DFT results

compound & space group & method & remark & enthalpy of formation [eV/atom] \\
\hline
rhombohedral Sn$_3$S$_2$SeTe$_3$ & R3, No. 146 & rev-vdW-DF2 & doubtful: it relaxed to a cell whose proportions differ from the given one's by over 8% & -0.23 \\
Mg3In2O6 & R3m & r2SCAN+D3(BJ)-ATM & - & -2.36 \\
Pb3Hf2O7 & I4/mmm & revTPSS & doubtful: it includes the strain energy of another functional's geometry & -2.27 \\
cubic TiOs$_2$Ge & Fm$\bar{3}$m, No. 225 & MACE-MPA-0 (machine-learned potential) & - & -0.36 \\
cubic Hf$_3$Zn & Pm$\bar{3}$m, No. 221 & DFT (r2SCAN) & - & -0.06 \\
InAl5AsSb5 & P3m1 & MS1 & - & -0.25 \\
HfTi2SnC4 & P3m1 & hybrid DFT (HSE06) & doubtful: it includes the strain energy of another functional's geometry & -0.08 \\
Ba2PtH4 & I4/mmm & DFT-PBEsol & - & -0.59 \\
VTa4HfC6 & P-3m1 & r2SCAN+D3(BJ)-ATM & - & -0.79 \\
HgZnSn2As4 & I-4 & DFT (r2SCAN) & - & -0.15 \\
trigonal In$_5$GaAs$_3$Sb$_3$ & P3m1, No. 156 & hybrid DFT (HSE06) & doubtful: it includes the strain energy of another functional's geometry & -0.26 \\
hexagonal LaPtCu$_4$ & P$\bar{6}$m2, No. 187 & SCAN & - & -0.43 \\
Ba3SiO5 & I4/mcm & DFT (r2SCAN) & - & -3.16 \\
orthorhombic SrCaRh$_2$Sn$_2$ & Imma, No. 74 & r2SCAN+D3(BJ)-ATM & - & -0.71 \\
tetragonal La$_3$RuZn$_2$ & P4/mmm, No. 123 & LAK & doubtful: it includes the strain energy of another functional's geometry & -0.28 \\
tetragonal NaIn$_3$ & I4/mmm, No. 139 & OFR2 & - & -0.12 \\
In2Al5As6Bi & R3m & r2SCAN+SOC & doubtful: it includes the strain energy of another functional's geometry & -0.43 \\
tetragonal Au$_4$Al$_2$Sn$_3$BiSb$_2$ & I$\bar{4}$2m, No. 121 & DFT-PBEsol & - & -0.10 \\
orthorhombic Pt$_3$Cu & Cmmm, No. 65 & DFT-PBEsol & - & -0.11 \\
cubic HfRhPdSn & F$\bar{4}$3m, No. 216 & r2SCAN-L & - & -0.68 \\
tetragonal SrYIn$_4$ & I$\bar{4}$m2, No. 119 & DFT (LDA) & - & -0.39 \\
tetragonal Zr$_8$In & I4/mmm, No. 139 & DFT (LDA) & doubtful: it includes the strain energy of another functional's geometry & -0.09 \\
MgZn2S3 & P3m1 & hybrid DFT (HSE06) & - & -1.17 \\
monoclinic Lu$_3$Pd$_6$Ag$_2$Au & C2/m, No. 12 & r2SCAN+SOC & - & -0.81 \\